* OH-terminated β-Ga2O3(010) with 5.8 terminal and 5.8 bridging hydroxyls per nm², Al atom (in C4H10AlO; bonded to O and C, and to 3 O of the surface) of the adsorbed product of the step O-H* + AlMe2(OiPr) → O-AlMe(OiPr)* + CH4, coverage 0.73 per nm²: r2SCAN on r2SCAN+rVV10 geometries (remark: the product may have lower forms) Bader charge of Al (ground state) 2.45 e, Bader charge of Al (with the core hole, counting its charge) 2.76 e, adsorbate's gain of Bader electrons with the core hole (which overstates the charge transfer) 0.33
* AlN(0001), with three F for every four top Al atoms, surface Al atom (bonded to 3 N and F; 1.8 Å below the adsorbate-free surface's top heavy atom) beside intact adsorbed acetic acid, coverage 1.00 per nm²: r2SCAN on r2SCAN+rVV10 geometries (remark: the slab has an unscreened polarization field; a bond of the surface opens) Bader charge of Al (ground state) 2.42 e, Bader charge of Al (with the core hole, counting its charge) 2.68 e
* α-quartz SiO2(10-10) with 7.6 vicinal ≡Si-OH per nm², Al atom (bonded to 3 Cl, and to O of the surface) of intact adsorbed AlCl3, coverage 0.76 per nm²: r2SCAN on r2SCAN+rVV10 geometries Bader charge of Al (ground state) 2.41 e, Bader charge of Al (with the core hole, counting its charge) 2.66 e, adsorbate's gain of Bader electrons with the core hole (which overstates the charge transfer) 0.14
* (0001) face of beta-Si3N4 with surface densities of 6.0 nm⁻² F and 6.0 nm⁻² NH, Al atom (bonded to 3 C, and to F of the surface) of intact adsorbed AlEt3, coverage 0.67 per nm²: r2SCAN on r2SCAN+rVV10 geometries (remark: at best metastable, as a reacted form is lower) Bader charge of Al (ground state) 2.28 e, Bader charge of Al (with the core hole, counting its charge) 2.32 e, adsorbate's gain of Bader electrons with the core hole (which overstates the charge transfer) 0.09
* W(110)/a-Al2O3/W(110) stack with 6.2 extra O atoms per nm², Al atom (bonded to 6 O at 1.76 to 2.17 Å; bonded to the added O; 3.6 Å into the amorphous Al2O3 from the electrode's outer plane) at interstitial O (1.4 Å outside the electrode's outer plane) in a stack: r2SCAN (remark: one small model of the interface; the stack has a lower, rebuilt form) Bader charge of Al (ground state) 2.60 e, gain of electrons on the atom with a core hole (in the bands within about 1 eV of the Fermi level) 0.03
* α-aluminium oxide, C–Si defect pair (C(Al)–Si(Al)), charge 0, atom: Al with 6 O at 1.86 to 2.19 Å and 1 C at 2.10 Å, 2.1 Å from the defect: r2SCAN Bader charge of Al (ground state) 2.50 e, change in the Bader charge of Al (from the perfect crystal) -0.01 e
* cubic yttrium(III) oxide, Al–Al defect pair (Al(Y)–Al(Y)), charge 0, on the Y site with 6 O at 2.25 to 2.33 Å and the Y site with 6 O at 2.28 Å, atom: Al with 4 O at 1.82 to 1.89 Å, part of the defect: r2SCAN Bader charge of Al (ground state) 2.48 e
* HfZrO4 (hafnium zirconate) [Pc, #7], Al–Ta defect pair (Al(Hf)–Ta(Hf)), polar orthorhombic phase, Hf and Zr in alternate (001) planes, charge 0, atom: Al with 6 O at 1.89 to 2.14 Å, part of the defect: r2SCAN Bader charge of Al (ground state) 2.52 e
* C (carbon) [Fd-3m, #227], Al solute atom at an C lattice site, coherent TB on (111),, charge 0, with its carrier, as in a heavily doped crystal: r2SCAN Bader charge of Al (on the site nearest the fault plane) 2.41 e, distance from Al to its nearest atom (on the site nearest the fault plane) 1.773 Å, Bader charge of Al (far from the fault) 2.42 e, distance from Al to its nearest atom (far from the fault) 1.772 Å, relaxation volume (far from the fault) 10.2 Å³
* additional aluminum atom in the amorphous LaAlO3 matrix, charge +1, mean over cells: r2SCAN (remark: a learned potential made the glass; a saddle is unconfirmed) Bader charge of Al (at the transition state of migration) 1.85 e, strain energy of the glass (at the transition state of migration) 7.33 eV